## Pb3Sn2ZnTe6 (C2/m)
r2SCAN meta-GGA results
remark: doubtful
mean electron mass: 0.19 electron masses

## Rb2AuCuTe2 (C2/m)
GGA-PBEsol results
mean electron mass: 0.29 electron masses